Calculated properties

PBEsol run on Zr3MoC2N2 [Cm] (remark: without LO-TO splitting) finished: highest-frequency Γ mode without LO–TO splitting = 655 1/cm